DFT results

CdZnO2 in R-3m, on the lattice of MgZnO2 / HSE / theoretical lowest direct bandgap 2.247 eV
LiBaLaTeO6 in F-43m, at 8 GPa / HSE06@PBE / theoretical lowest direct bandgap 5.817 eV
B8 BaO, +1% biaxial strain in (0001), no Poisson relaxation / PBE0+SOC / theoretical lowest direct bandgap 4.553 eV; vs experiment: unstrained BaO (NaCl type, Fm-3m): smallest direct gap = 3.98 eV (single crystal, 2 K, direct gap at X point)
PbTe in Cmcm, No. 63 / HSEsol / theoretical lowest direct bandgap 1.331 eV; vs experiment: PbTe (rocksalt, Fm-3m): smallest direct gap = 0.32 eV (300 K, direct)
S in P3121 / GGA-PBE / theoretical lowest direct bandgap 2.329 eV
wurtzite ZnS in P63mc / revPBE / theoretical lowest direct bandgap 2.103 eV; vs experiment: band gap = 3.91 eV (2H, 2 K, gap at Gamma)
MoCrO6 in Amm2, No. 38, biaxial ε_∥ = +3.6%, (001) plane / PBE0 / theoretical lowest direct bandgap 3.858 eV
SrCaTiO4 in I4mm, -1% biaxial strain in the (001) plane / GGA-PBE / theoretical lowest direct bandgap 2.205 eV